According to r2SCAN, RbCuO [I4/mmm, no. 139] has a gap slope with pressure of 46.3 meV/GPa, a calculated gap slope with log volume of -1.43 eV, a calculated least direct gap slope with log volume of -1.50 eV and a hydrostatic bulk modulus of 30.9 GPa.
According to r2SCAN+rVV10, Cu2PdF8 [C2/m, no. 12] has a gap slope with pressure of -18.1 meV/GPa, a calculated gap slope with log volume of 0.70 eV, a log moment slope with log volume of -0.16 and a hydrostatic bulk modulus of 38.8 GPa.